With r²SCAN, we obtain for LaLiAuAg (R3m, No. 160) (constrained to the LaPdAuAg lattice) (remark: doubtful: two programs disagree under PBEsol) a ρλ product along [001] of 21.54 10⁻¹⁶ Ω m².
With DFT-LDA, we obtain for CoTaO3 (R-3, No. 148) a net spin moment of 0.4 Bohr magnetons per atom.
Calculations on Ge2STeSe2 (Cm, No. 8) with r²SCAN+D3(BJ) yield an atomic volume of 31 Å³ per atom.
With PET-OMat-S (machine-learned potential), we obtain for LiMg2Ir3Ni3Ga3 (Imm2) a S-wave velocity of the polycrystalline material of 2.328 km/s and an elastic-constant Debye temperature TD of 327.6 K.
With rVV10, we obtain for TiP2O6F2 (P-3m1, No. 164) (under biaxial strain of -1.5% in the (0001) plane) a lowest q = 0 optical phonon frequency ν_opt (minus sign if imaginary) of -102.9 cm^-1.
With r²SCAN, we obtain for RbAu3Si (R3m) (+1.5% biaxial strain in the (11-20) plane) a lowest q = 0 optical phonon frequency ν_opt (minus sign if imaginary) of 47.08 cm^-1.
Calculations on LaAuIn5 (P4/mmm, No. 123) with vdW-DF3-opt1 yield a D(E) averaged from about 0.2 eV below to about 0.2 eV above EF of 0.451 states/eV per atom.
Calculations on HfTi2GeO8 (Cmm2, No. 35) with r²SCAN+D3(BJ) (remark: without LO-TO splitting) yield a top zone-centre optical mode of 825 cm^-1.
Calculations on Rh3CuAl4 (P4/mmm) with WC yield a D(E) averaged from about 0.2 eV below to about 0.2 eV above EF of 0.231 states/eV per atom.
Calculations on Cd2Zn4S3Se3 (P3m1, No. 156) (under biaxial strain of +0.5% in the (10-10) plane) with DFT-LDA yield an atomic volume of 22 Å³ per atom.
Calculations on CuGaSeS (Cc, No. 9) with r²SCAN yield a bulk modulus of 77 GPa.
Calculations on Sc2NiAs (Amm2, No. 38) (under biaxial strain of -3% in the (001) plane) with HSE (remark: without LO-TO splitting) yield a top zone-centre optical mode of 291 cm^-1.